Computed values

r2SCAN on HSE06 geometries run on bixbyite yttrium(III) oxide, Hf_Y-V_O complex, charge 0, spin 1/2, on the Y site with 6 O at a mean 2.28 Å, about C1 symmetry, nucleus: Y with 5 O at 2.24 to 2.35 Å, with the most spin (remark: hardly checked against measurements for such a metal; the orbital term is left out, and may be large; the isotropic part lacks core polarization) finished: ⁸⁹Y isotropic hyperfine coupling constant = -27.7 MHz, Y-89 axial HFCC b (A∥ = a_iso + 2b) = -4.25 MHz